DFT results

Compound	Space group	Case	experiment	Theory	Result
zinc-blende CuCl	F-43m	-2% uniaxial strain along [001]	-	GFN1-xTB (tight binding)	lowest Γ-point phonon frequency excluding acoustic modes (imaginary reported as negative) 214.2 1/cm
tetragonal Ni1 Pd1 Si2	#99	at p = 4.5 GPa	-	PBEsol	lowest Γ-point phonon frequency excluding acoustic modes (imaginary reported as negative) 160.9 1/cm
4H-GeC	#186	(0001) biaxial strain, ε = +2%	-	r2SCAN	lowest Γ-point phonon frequency excluding acoustic modes (imaginary reported as negative) 123.9 1/cm
tetragonal Al1 K1 Nb2 O6	#121	-	-	SevenNet-0 (machine-learned potential)	lowest Γ-point phonon frequency excluding acoustic modes (imaginary reported as negative) -169.1 1/cm
wurtzite MgSe	-	-	MgSe (phase not stated): refractive index 2.48 (at 589 nm); MgSe (rock salt, Fm-3m): electronic permittivity 5.9	PBEsol	lowest Γ-point phonon frequency excluding acoustic modes (imaginary reported as negative) 53.76 1/cm; average ε∞ 4.725; isotropically averaged refractive index n(λ → ∞) 2.174; birefringence Δn (ne − no) 0.031
cubic Si5 Sn3	#215	-	-	GFN1-xTB (tight binding)	lowest Γ-point phonon frequency excluding acoustic modes (imaginary reported as negative) 30.19 1/cm
tetragonal Cd1 Hg4 S5	#119	-	-	PET-OMat-S (machine-learned potential)	lowest Γ-point phonon frequency excluding acoustic modes (imaginary reported as negative) 26.85 1/cm
orthorhombic K1 O6 Y1 Zr2	#38	-	-	SevenNet-0 (machine-learned potential)	lowest Γ-point phonon frequency excluding acoustic modes (imaginary reported as negative) -66.39 1/cm
As1 Ga1	-	(001) biaxial strain, ε = +1.5%	-	PBE+D3(BJ)	lowest Γ-point phonon frequency excluding acoustic modes (imaginary reported as negative) 268.1 1/cm
B20 FeSi	-	+1.6% strain along the [111] axis, no transverse cell relaxation	-	r2SCAN	lowest Γ-point phonon frequency excluding acoustic modes (imaginary reported as negative) 227.4 1/cm
rhombohedral In8 S1 Se6 Te1	#160	-	-	PBE+D3(BJ)	lowest Γ-point phonon frequency excluding acoustic modes (imaginary reported as negative) 38.13 1/cm
rhombohedral Cl2 Zn1	#166	-	Cl2 Zn1 (uniaxial): refractive index 1.687 (at 589 nm, single value)	PBE+D3(BJ)	lowest Γ-point phonon frequency excluding acoustic modes (imaginary reported as negative) 120.2 1/cm; average ε∞ 3.560; isotropically averaged refractive index n(λ → ∞) 1.887; birefringence Δn (ne − no) -0.203